First-principles data

r2SCAN+rVV10 gives the band of the symmetric N-H stretch of weakly hydrogen-bonded NH2 bonded to Al (one mode per cell) at the reacting site after the step N-H* + Hf(NMe2)4 → N-Hf(NMe2)3* + HNMe2 on AlN(10-10), with one NH2 on each top Al and one H on each top N (0.9 nm² cell) (remark: noisy force constants; the product may have lower forms) a Cartesian spring constant between the bonded atoms along the internuclear axis of 41.2 eV/Å².